Computed values

formula	case	functional	remark	result
a 6-layer stack of WSe2 in AbA BcB CaC AbA CaC AbA stacking	sites lettered from the bottom, anions in capitals	r2SCAN+rVV10	not checked against measurements	calculated band-gap energy 1.21 eV
C-substituted o-Hf0.5Zr0.5O2 (Pca2₁, polar) with C on 1.56% of anion sites and compensating vacancies on 1.56% of O sites	cell and ions relaxed to zero stress, single Hf16Zr16CO62 SQS cell	DFT-HSE06	not checked against measurements	calculated band-gap energy (counting any defect levels) 3.75 eV